formula & system & method & remark & bond length Cl-Al [Å] & height above the adsorbate-free surface's top heavy atom [Å] \\
\hline
bare monoclinic HfO2(001) & Cl atom (bonded to Al) of intact adsorbed AlCl3, coverage 0.95 per nm² & r2SCAN+rVV10 & the surface is metastable, as it has a lower form; at best metastable, as a reacted form is lower & 2.14 & 3.2 \\